Computed values

crystal  system  functional  remark  result
clean W(110)  reaction Hf(OtBu)4 → C16H35HfO4* + H* (by C-H scission; Hf(OtBu)4 = tetrakis(tert-butoxo)hafnium) at a full inhibitor layer of bis(dimethylamino)dimethylsilane (bound by SiMe2(NMe2)2 → SiC4H12N* + C2H6N*; 1.3 per nm²), less one molecule per cell,, 1.48 nm² cell, gas at 10 Pa  transition-state theory on r2SCAN+rVV10  not checked against measurements; assumes that the H is carried off; crowded by its periodic images; with estimated vibrations  log10 of the net rate per site in s⁻¹, ignoring competing reactions (150 °C) 2.0; log10 of the net rate per site in s⁻¹, ignoring competing reactions (250 °C) 0.2; log10 of the net rate per site in s⁻¹, ignoring competing reactions (350 °C) -1.0
4H-SiC (P63mc) doped with antimony to 1.3×10²¹ cm⁻³ (2.78% of the silicon sites)  periodic array of neutral dopants, site beside 4 C (quasi-cubic), at the undoped r2SCAN lattice, site symmetry 3m, no spin-orbit coupling  r2SCAN  not checked against measurements; another form is close in energy, and other methods may prefer it  Fermi level above the conduction band edge (undoped host with as many electrons in jellium) 0.379 eV
decomposition of surface-bound NHNH to surface-bound NHN and hydrogen adatom on Rh(211)  -  rev-vdW-DF2  this method missed its lab check  activation barrier from the adsorbed reactant 1.03 eV; energy of the transition state relative to the gas-phase reactant -1.63 eV
low-density amorphous InGaZnO<sub>4</sub> (5.24 g/cm³)  O vacancy (charge +1; the missing O was bonded to 2 In and 1 Ga; nearest metals In at 1.9 Å, In at 2.0 Å, Ga at 2.1 Å, Ga at 2.9 Å and In at 3.5 Å)  r2SCAN  not checked against measurements; a learned potential made the glass; this form is never the stable one in HSE06  standard deviation of the whole ESR pattern from In, Ga and H hyperfine splittings 273.6 mT; standard deviation of the whole ESR pattern from In, Ga and H hyperfine splittings (without the nucleus that adds most) 107.2 mT; participation ratio of the spin (as a share of a cell of about 170 atoms) 0.058